Simulation summary

Formula; System; Functional; Remark; Local spin population from Voronoi analysis [electrons]
c-Si; Pt_Si-N_Si associate, charge 0, spin 1/2, about C1 symmetry, nucleus: Pt with 3 Si at 2.33 to 2.37 Å and 1 N at 2.48 Å, part of the defect and with the most spin; DD-PBE0 on HSE06 geometries; this charge is never the stable one; 0.235